Br6 Cs1 Hf1 Rb1 in I-4, tetragonal by GGA-PBEsol (remark: doubtful) => CBM effective mass 1.35 m₀
BaCu2SiTe3Se in Cm by rev-vdW-DF2 => CBM effective mass 0.12 m₀